Calculated properties

Crystal	Symmetry	Functional	Bulk modulus [GPa]
perovskite ErMnO3	-	r2SCAN+U	181
GaSF	#156	r2SCAN+rVV10	39
IrIn3F	#65	r2SCAN+rVV10	67
ordered Sc3GeTe0.5S1.5	#12	r2SCAN	84